Q: What does r2SCAN give for the 12 non-hydroxyl O atoms (those within 4 Å of the defect) at interstitial H (charge -1; as a hydroxyl; nearest metals Ga at 2.3 Å, Ga at 2.4 Å, In at 2.8 Å, In at 2.8 Å and Zn at 2.9 Å) in non-crystalline In–Ga–Zn oxide with [In]:[Ga]:[Zn] = 1:1:2 (remark: not checked against measurements; a learned potential made the glass; it may ionize in a larger cell; metals trap two of the electrons, and in HSE06 such forms are almost never as stable as charge +1; includes a lasting rearrangement of the glass; without the cell's charged background, about 0.2 eV higher per unit of positive charge)?
A: The average O 1s XPS binding-energy shift (initial-state approximation, referenced to the same atoms without the defect) is -0.05 eV.

Q: What does r2SCAN give for the 11 non-hydroxyl O atoms (those within 4 Å of the defect) at interstitial H (charge +1; as a hydroxyl; nearest metals Zn at 2.2 Å, Zn at 2.4 Å, Zn at 2.5 Å, Zn at 2.6 Å and Zn at 3.0 Å) in amorphous In-Zn-O with In:Zn = 1:5 (remark: not checked against measurements; a learned potential made the glass; includes a lasting rearrangement of the glass; without the cell's charged background, about 0.2 eV higher per unit of positive charge)?
A: The average O 1s XPS binding-energy shift (initial-state approximation, referenced to the same atoms without the defect) is 0.12 eV.

Task: estimate the r2SCAN result for the 14 non-hydroxyl O atoms (those within 4 Å of the defect) at interstitial H (charge -1; as a hydroxyl; nearest metals Ga at 2.5 Å, Ga at 2.5 Å, Ga at 2.6 Å, Ga at 2.6 Å and Ga at 3.0 Å) in amorphous In-Ga oxide (In:Ga = 1:5) (remark: not checked against measurements; a learned potential made the glass; metals trap two of the electrons, and in HSE06 such forms are almost never as stable as charge +1; without the cell's charged background, about 0.2 eV higher per unit of positive charge).
Answer: average O 1s XPS binding-energy shift (initial-state approximation, referenced to the same atoms without the defect) -0.06 eV

Task: estimate the r2SCAN result for the 13 O atoms (those within 4 Å of the defect) at an O vacancy holding one H (charge +1; as H on metal; the missing O was bonded to 1 Ga and 3 Zn; nearest metals Zn at 1.8 Å, Zn at 1.9 Å, Zn at 2.8 Å, Ga at 3.0 Å and Zn at 3.2 Å) in amorphous Ga-Zn-O with Ga:Zn = 1:2 (remark: not checked against measurements; a learned potential made the glass; includes a lasting rearrangement of the glass; without the cell's charged background, about 0.2 eV higher per unit of positive charge).
Answer: average O 1s XPS binding-energy shift (initial-state approximation, referenced to the same atoms without the defect) 0.02 eV

Q: What does r2SCAN give for the 12 non-hydroxyl O atoms (those within 4 Å of the defect) at interstitial H (charge -1; as a hydroxyl; nearest metals Ga at 2.4 Å, Ga at 2.6 Å, In at 2.6 Å, Ga at 2.7 Å and In at 3.0 Å) in amorphous In-Ga-O with In:Ga = 1:2 (remark: not checked against measurements; a learned potential made the glass; metals trap two of the electrons, and in HSE06 such forms are almost never as stable as charge +1; without the cell's charged background, about 0.2 eV higher per unit of positive charge)?
A: The average O 1s XPS binding-energy shift (initial-state approximation, referenced to the same atoms without the defect) is 0.05 eV.

Q: What does r2SCAN give for the 90 O atoms in non-crystalline In–Ga–Zn oxide with [In]:[Ga]:[Zn] = 5:1:6 (defect-free, melt-quenched sample 7) (remark: not checked against measurements; a learned potential made the glass)?
A: The initial-state contribution to the oxygen 1s binding-energy shift, averaged over the 3 sites bonded to 1 gallium and 3 zinc atoms and referenced to the average of all oxygen sites is 0.52 eV, the initial-state contribution to the oxygen 1s binding-energy shift, averaged over the 3 sites bonded to 2 indium and 1 gallium atoms and referenced to the average of all oxygen sites is 0.02 eV, the average initial-state O 1s binding energy shift of the 4 atoms coordinated by 2 In, 1 Ga and 1 Zn relative to the overall O average is 0.10 eV, the initial-state contribution to the oxygen 1s binding-energy shift, averaged over the 8 sites bonded to 2 indium and 1 zinc atoms and referenced to the average of all oxygen sites is -0.21 eV, the initial-state contribution to the oxygen 1s binding-energy shift, averaged over the 19 sites bonded to 2 indium and 2 zinc atoms and referenced to the average of all oxygen sites is -0.07 eV and the initial-state contribution to the oxygen 1s binding-energy shift, averaged over the 4 sites bonded to 3 indium and 1 gallium atoms and referenced to the average of all oxygen sites is 0.33 eV.

Task: estimate the r2SCAN result for the 13 O atoms (those within 4 Å of the defect) at an O vacancy (charge 0; the missing O was bonded to 3 In and 1 Zn; nearest metals In at 1.8 Å, Zn at 2.1 Å, In at 2.3 Å, In at 2.3 Å and Ga at 3.3 Å) in non-crystalline In–Ga–Zn oxide with [In]:[Ga]:[Zn] = 2:1:1 (remark: not checked against measurements; a learned potential made the glass).
Answer: average O 1s XPS binding-energy shift (initial-state approximation, referenced to the same atoms without the defect) 0.23 eV

Q: What does r2SCAN give for the 78 O atoms in amorphous Ga-Zn oxide (Ga:Zn = 1:5) (defect-free, quenched sample 6) (remark: not checked against measurements; a learned potential made the glass)?
A: The initial-state contribution to the oxygen 1s binding-energy shift, averaged over the 3 sites bonded to 2 gallium and 2 zinc atoms and referenced to the average of all oxygen sites is 0.24 eV, the initial-state contribution to the oxygen 1s binding-energy shift, averaged over the 13 sites bonded to 1 gallium and 2 zinc atoms and referenced to the average of all oxygen sites is -0.29 eV, the initial-state contribution to the oxygen 1s binding-energy shift, averaged over the 26 sites bonded to 1 gallium and 3 zinc atoms and referenced to the average of all oxygen sites is 0.16 eV and the mean initial-state ΔEB(O 1s) for the 30 sites with O–Zn coordination number 4 (zero at the mean of all O sites) is -0.01 eV.

Q: What does r2SCAN give for the 16 O atoms (those within 4 Å of the defect) at an O vacancy holding one H (charge -1; as H on metal; the missing O was bonded to 2 In and 2 Zn; nearest metals In at 1.7 Å, In at 2.0 Å, Zn at 2.3 Å, Zn at 2.9 Å and Ga at 3.6 Å) in non-crystalline In–Ga–Zn oxide with [In]:[Ga]:[Zn] = 5:1:3 (remark: not checked against measurements; a learned potential made the glass; it may ionize in a larger cell; metals trap two of the electrons, and in HSE06 such forms are almost never as stable as charge +1; without the cell's charged background, about 0.2 eV higher per unit of positive charge)?
A: The average O 1s XPS binding-energy shift (initial-state approximation, referenced to the same atoms without the defect) is -0.06 eV.

Q: What does r2SCAN give for the 13 O atoms (those within 4 Å of the defect) at interstitial H (charge -1; as H on metal; nearest metals Ga at 1.5 Å, Zn at 2.4 Å, Ga at 2.5 Å, Ga at 2.9 Å and Ga at 3.3 Å) in amorphous Ga-Zn-O with Ga:Zn = 2:1 (remark: not checked against measurements; a learned potential made the glass; usually not the lowest form at this charge; without the cell's charged background, about 0.2 eV higher per unit of positive charge)?
A: The average O 1s XPS binding-energy shift (initial-state approximation, referenced to the same atoms without the defect) is -0.05 eV.

Task: estimate the r2SCAN result for the 102 O atoms in non-crystalline In–Ga–Zn oxide with [In]:[Ga]:[Zn] = 3:2:1 (defect-free, melt-quenched sample 3) (remark: not checked against measurements; a learned potential made the glass).
Answer: initial-state contribution to the oxygen 1s binding-energy shift, averaged over the 20 sites bonded to 2 indium and 1 gallium atoms and referenced to the average of all oxygen sites -0.13 eV, initial-state contribution to the oxygen 1s binding-energy shift, averaged over the 10 sites bonded to 2 indium and 2 gallium atoms and referenced to the average of all oxygen sites 0.41 eV, average initial-state O 1s binding energy shift of the 12 atoms coordinated by 2 In, 1 Ga and 1 Zn relative to the overall O average -0.05 eV, initial-state contribution to the oxygen 1s binding-energy shift, averaged over the 3 sites bonded to 2 indium and 1 zinc atoms and referenced to the average of all oxygen sites -0.20 eV, mean initial-state ΔEB(O 1s) for the 5 sites with O–In coordination number 3 (zero at the mean of all O sites) -0.31 eV and initial-state contribution to the oxygen 1s binding-energy shift, averaged over the 9 sites bonded to 3 indium and 1 gallium atoms and referenced to the average of all oxygen sites 0.03 eV

Task: estimate the r2SCAN result for the 21 non-hydroxyl O atoms (those within 4 Å of the defect) at an O vacancy holding two H (charge +2; as one H on metal and a hydroxyl; the missing O was bonded to 3 Ga; nearest metals Ga at 1.8 Å, Ga at 1.9 Å, Ga at 2.3 Å, Ga at 3.0 Å and Ga at 3.7 Å) in amorphous Ga2O3 (remark: not checked against measurements; a learned potential made the glass; without the cell's charged background, about 0.2 eV higher per unit of positive charge).
Answer: average O 1s XPS binding-energy shift (initial-state approximation, referenced to the same atoms without the defect) 0.25 eV